Pt$_{2}$CuAl (space group I4/mmm) | DFT-HSE06 | density of states within about 0.2 eV of the Fermi level: 0.185 states/eV per atom | mean Fermi velocity: 12.25 10⁵ m/s